DFT results

We ran ωB97M(2) with measured sublimation enthalpies on the reaction Co(CO)3(NO)(g) + O3(g) → Co(s) + 3 CO2(g) + NO(g) (remark: the same calculation in ωB97M-V missed its lab check) and found that its reaction enthalpy at 298 K is -6.30 eV.
When the reaction Mo(PhMe)2(g) + 6 H2(g) → Mo(s) + 7 C2H4(g) is calculated with ωB97M(2) with measured sublimation enthalpies (remark: the same calculation in ωB97M-V missed its lab check), the reaction enthalpy at 298 K is 1.71 eV.
When the reaction Ru(tmm)(CO)3(g) + 26/9 O3(g) → Ru(s) + 4 CO2(g) + 3 CO(g) + 7/3 H2(g) + 2/3 H2O(g) (tmm: trimethylenemethane) is calculated with ωB97M-V with measured sublimation enthalpies (remark: this method missed its lab check), the reaction enthalpy at 298 K is -22.89 eV.
We ran ωB97M-V with measured sublimation enthalpies on the reaction Ni(iPr-dad)2(g) + 12 HCOOH(g) → Ni(s) + 4 HCN(g) + 24 CO(g) + 26 H2(g) (iPr-dad: 1,4-diisopropyl-1,4-diazabutadiene) (remark: this method missed its lab check) and found that its reaction enthalpy at 298 K is 26.45 eV.
We ran ωB97M(2) with measured sublimation enthalpies and rev-vdW-DF2's formation energy of the solid on the reaction Ti(C6H6)2(g) + 2 SiH4(g) → TiSi2(s) + C6H6(g) + 3 C2H4(g) + H2(g) (remark: the same calculation in ωB97M-V missed its lab check) and found that its reaction enthalpy at 298 K is -1.29 eV.